Li6NBr3 (#12) by LDA => E_f -1.3 eV per atom
LaGa6 (#221) by rSCAN => E_f 0.2 eV per atom
MoSn2Se6 (C2/m) by LDA (remark: doubtful: it includes the strain energy of another functional's geometry) => E_f -0.3 eV per atom
W3MoSe2Te6 (#6) by r²SCAN (remark: doubtful: it includes the strain energy of another functional's geometry) => E_f -0.2 eV per atom
LaPtGe (#109) by PET-OMat-S (machine-learned potential) => E_f -1.1 eV per atom
LaAlSe3 (#119) by PBEsol => E_f -1.3 eV per atom
scandium tantalate (ScTaO4) (#60) by MACE-MPA-0 (machine-learned potential) => E_f -3.3 eV per atom
InGa2AlSe6 (#8) by PBEsol => E_f -0.5 eV per atom